At the r2SCAN level, TiSi2 (space group Fddd, #70) (C54, axes ordered b < a < c, [100] uniaxial compression, transverse and shear stresses relaxed) (remark: past the first instability in r2SCAN) shows a ΔV/V0 at a compressive strain of 12% of -10.0 %, a ΔV/V0 at a compressive strain of 14% of -11.2 %, a ΔV/V0 at a compressive strain of 14.8% of -11.2 % and a ΔV/V0 at a compressive strain of 15% of -11.1 %.

According to r²SCAN+rVV10, a surface O atom (bonded to H and 3 Zn; 0.1 Å below the adsorbate-free surface's top heavy atom) beside reacted acetylacetone (enol) (split into C5H7O2 (on Zn) and H (on O)) on bare wurtzite ZnO(10-10) (coverage 0.75 per nm²) (remark: other products may be lower) has a d(O–H) of 0.96 Å, a minimum bond distance r_min(O–Zn) of 2.02 Å and a max. O-Zn bond distance of 2.08 Å.

According to r²SCAN with a full core hole, the O atom (of those within 4 Å) whose 1s level changes most at an O vacancy (charge 0) in a-InGaZnO (In:Ga:Zn = 5:1:3) (remark: such values missed their lab check; a learned potential made the glass; some sites may ionize in a larger cell; some sites aren't minima in HSE06) has an O K-edge onset (σ = 0.25 Mb, 1 eV broadening, calibrated to expt. ZnO peak, avg. of 21 sites) of 531.57 eV, a 21-site minimum of the O K-shell photoabsorption threshold Eth (0.25 Mb crossing, 1 eV smearing, calibrated to the experimental ZnO peak position) of 530.71 eV, a maximum O K-edge absorption onset over 21 sites (cross-section threshold 0.25 Mb, 1 eV broadening, calibrated to the measured ZnO peak) of 532.50 eV, a SD (1σ) of the O K-edge XANES onset energy over 21 sites of 0.43 eV, an O K-edge absorption onset averaged over the 6 sites bonded to 2 In and 1 Ga (0.25 Mb threshold, 1 eV broadening, calibrated to the measured ZnO peak) of 531.70 eV and an O K-edge absorption onset averaged over the 5 sites bonded to 3 In and 1 Zn (0.25 Mb threshold, 1 eV broadening, calibrated to the measured ZnO peak) of 531.07 eV.

At the HSE06 level, a Mg–C defect pair (Mg(Al)–C(O)) in alpha-Al2O3 (charge 0, spin 1/2, about C1 symmetry, nucleus: Al with 6 O at 1.83 to 1.98 Å, 2.88 Å from the atom with the most spin) (remark: the isotropic part lacks core polarization) shows an isotropic hyperfine parameter a for ²⁷Al of 19.0 MHz and a b(²⁷Al) = (A∥ − A_iso)/2 of 1.68 MHz.

According to HISS, As on Ga's site near the interface of Al2O3 on cation-terminated In0.5Ga0.5As(001) (0.6 Å into the In0.5Ga0.5As from interface 1, the upper cation-terminated (001) face of In0.5Ga0.5As against Al2O3, at a site bonded to 2 As + 2 O, Fermi level at the VBM of In0.5Ga0.5As, against grey As and α-Ga) (remark: one site in one model; not converged with the cell's size; a hybrid's energy for a metal is a doubtful reference; not checked against measurements) has a defect formation energy in charge state +1 of 1.58 eV and a defect formation energy in charge state 0 of 2.03 eV.

At the LDA level, a bilayer of MoSiGeN4 (N-Si-N-Mo-N-Ge-N from the bottom) on MoSi2N4 in AbBcBbA CaAbAaC stacking (stacking sequence read from the bottom up, capital letters denote anions, lattice-matched by strain) (remark: not checked against measurements) shows a calculated Eg of 1.39 eV.

At the r2SCAN level, an additional Cl atom in a-Ta4N (in one cell, at the highest saddle of the easiest endless path, with nearby atoms Ta 2.47, Ta 2.47, Ta 2.49, Ta 2.51, Ta 2.62, Ta 2.98 Å away) (remark: a learned potential made the glass) shows an atoms-in-molecules (AIM) net charge on the Cl atom of -0.98 e, a Cl partial volume (approx.) of 19.8 Å3 and a maximum host-atom displacement (Ta atom) of 1.59 Å.

At the HSE06 level, a near-interface V_Ga at HfO2/GaAs(110) (GaAs side of interface 2, 3.3 Å in, lower GaAs (110) face against HfO2, 4 As first neighbours) (remark: one site in one model; the defect moves or rebonds away from this site) shows a net spin moment of the cell at charge +3 of 0.00 Bohr magnetons and a d(As–As), shortest across the vacancy in the +3 charge state of 2.48 Å.